Simulation summary

r2SCAN+rVV10 on r2SCAN geometries predicts that borosilicate glass with four B for every 15 Si, containing one interstitial Ga atom (charge state +3, EF at midgap, averaged over the lowest-energy site of each cell) (remark: not checked against measurements; the glass is a bond-switching model) has an incorporation energy with respect to bulk Ga of 7.34 eV and a solution energy with a gas-phase Ga atom as reference of 4.31 eV. HSE06+rVV10 on r2SCAN+rVV10 geometries gives one Ru atom on free-standing pristine monolayer GaSe (remark: not checked against measurements) a cross-layer diffusion barrier from the global-minimum site of 3.73 eV. DFT-r2SCAN gives Cl_i in PtAl2 (platinum dialuminide) (Fm-3m) (HCl/H2 atmosphere at 1 bar per gas, in the absence of compound formation) (remark: not checked against measurements; a lower, broken-up form of the interstitial isn't counted) a base-10 logarithm of the solid solubility of chlorine at 100 °C in atoms per matrix atom of -48.4, a base-10 logarithm of the solid solubility of chlorine at 400 °C in atoms per matrix atom of -28.2 and a base-10 logarithm of the solid solubility of chlorine at 800 °C in atoms per matrix atom of -18.7. HSE06 on r2SCAN geometries gives Sn-doped 4H-SiC (P6₃mc, 3.0×10²¹ cm⁻³, 6.25% of C sites substituted) (uncharged dopants in a regular array, each on a hexagonal site next to 4 silicon atoms, r2SCAN lattice as before doping, 3m symmetry at the dopant, SOC ignored) (remark: not checked against measurements; another form is close in energy, and other methods may prefer it; the doped cell is a semimetal) a computed mean energy of the lowest Sn p level in the gap (above the valence band edge) of 1.15 eV, a computed bottom of the lowest Sn p level in the gap (above the valence band edge) of 1.07 eV, a computed top of the lowest Sn p level in the gap (above the valence band edge) of 1.22 eV, a filling of the lowest Sn p level in the gap of 100 % and a share on Sn of the lowest Sn p level in the gap of 38 %.